1. V12SnGe3 in Pmmm, Al substituting for Ge (site 2 of 2), 1 in 6: PBEsol substitution energy 1.0 eV
2. Sc2MoMn (110) in P4mm, #99, 6.4 Å thick film: r²SCAN surface energy 1.6 J/m2
3. ScRhNiZn in F-43m, #216, Sc_{Zn}^0, 32-atom supercell, elemental reference states: HSE06 (remark: doubtful: it includes the strain energy of another functional's geometry) formation energy -0.1 eV
4. Pb3Zn2S5 in Cm, #8, Sb_{S} (site 3 of 5), 1/15 substitution: sX-LDA calculated widest gap near the Fermi level 0.769 eV, calculated gap between filled and empty levels 0.000 eV, largest spin moment on one atom 0.306 μB